Compound & Case & Theory & Remark & Oxygen-17 quadrupolar coupling C_Q [MHz] & Electric-field-gradient (EFG) asymmetry η \\
\hline
low-density amorphous InGaZnO$_{4}$ (5.53 g/cm³) & O atom (bonded to 2 In and 1 Zn at 1.87 to 2.08 Å), melt-quench model no. 6, without defects & r2SCAN & such values missed their lab check; a learned potential made the glass & 4.54 & 0.83 \\